LDA gives a two-dimensional structure of I2S2Zr in C2/m (2L) an ionisation energy of 6.01 eV.

r²SCAN predicts that a neutral silicon monovacancy (site 4 of 7) in Si7Sn5 in Pmm2 (periodic cell with 24 atoms) (remark: doubtful) has a cell spin magnetic moment of 0.111 μB and a largest local magnetic moment (spin contribution) of 0.017 μB.

HSE06 gives a (110)-oriented HfMoO4 surface in I41/amd (t_film = 3.5 Å) an electron affinity of 2.34 eV.

r²SCAN predicts that AgAl2Mn in P4/mmm has a mean density of states in a window of roughly ±0.4 eV centred on E_F of 0.350 states/eV per atom, a spin polarisation near the Fermi level of -9.81 % and a largest local magnetic moment (spin contribution) of 3.111 μB.

r²SCAN predicts that Hf2O8TiW in Immm (remark: doubtful) has a net magnetization of 0.17 μ_B/atom.

mBEEF predicts that a neutral native vanadium interstitial in C3Ta4V2 in P3m1 (periodic cell with 36 atoms) has a mean density of states in a window of roughly ±0.4 eV centred on E_F of 0.417 states/eV per atom.

PBEsol gives LaO6Sr2Ta in C2/m a mean atomic volume of 15.0 Å³ per atom.

r2SCAN+D3(BJ) gives a neutral copper monovacancy in a sheet of CuAlTe2 (copper aluminum ditelluride) (36-site supercell, all Δμ = 0 relative to the elemental phases) a defect formation enthalpy ΔH_f of 0.08 eV.

OFR2 gives BeZn3HgTe5 in P1 (remark: doubtful: it includes the strain energy of another functional's geometry) a BeZn4Te5–BeHg4Te5 mixing energy (I-4 endmembers as reference) of 2.474 meV atom⁻¹.

optPBE-vdW predicts that titanium replacing tantalum in AlGeTa4 in P4/mcc (1 of 16 replaced) has a mean density of states in a window of roughly ±0.4 eV centred on E_F of 0.621 states/eV per atom.

OFR2 predicts that CrTa4W in P4/mmm has a mean density of states in a window of roughly ±0.2 eV centred on E_F of 1.068 states/eV per atom.

HSE06 predicts that the (100) surface of Nb2TiMoC4 in I-4m2 (8.8 Å film) has a work function of 3.73 eV.